Calculated properties

Compound, Space group, Case, Functional, Remark, Isotropic ¹³⁷Ba hyperfine coupling a [MHz], Anisotropic ¹³⁷Ba hyperfine parameter b (A∥ = a + 2b) [MHz]
monoclinic HfO2, P21/c, "Ba on Hf's site next to Ba on Hf's site, charge -1, spin 1/2, about C1 symmetry, nucleus: Ba with 9 O at 2.35 to 3.32 Å, part of the defect, 2.57 Å from the atom with the most spin", HSE06, this charge is never the stable one; the isotropic part lacks core polarization, -9.66, 0.18